Task: estimate the r2SCAN meta-GGA result for Ni at the fcc Rh Σ5 (210)[001] symmetric tilt GB (Rh substitutional site, 3.7 Å off the boundary plane, 1 solute/0.81 nm²) (remark: this method missed its lab check).
Answer: segregation energy from substitutional solution in bulk rhodium (negative when the solute is bound) -0.10 eV